Computed values

Formula & Space group & Theory & Result \\
\hline
CrSbI & #187 & rev-vdW-DF2 & density of states within about 0.2 eV of the Fermi level 0.773 states/eV per atom; spin polarisation near the Fermi level 77.44 %; largest spin moment on one atom 3.696 μB \\
In2B2PSbAs2 & C2 & PBE & volume 21 Å³/atom \\
SnSi$_{7}$ & #215 & HSE06@PBE & calculated smallest direct gap 0.715 eV \\
K$_{5}$Ag$_{3}$ & #156 & PBE & energy of formation 0.1 eV/atom \\